r²SCAN+U run on GdMo16O44 (P1) finished: linear pressure coefficient of Eg = -6.4 meV/GPa, calculated volumetric deformation potential of the energy gap = 0.21 eV, calculated derivative of the smallest direct gap with respect to ln V = 0.48 eV, relative change in magnetic moment per unit volumetric strain, (dM/M)/(dV/V) = 0.15, incompressibility K = 33.5 GPa
r²SCAN run on Ba2ScO3F (I4mm) finished: linear pressure coefficient of Eg = -9.8 meV/GPa, calculated volumetric deformation potential of the energy gap = 0.93 eV, calculated derivative of the smallest direct gap with respect to ln V = 1.54 eV, incompressibility K = 94.4 GPa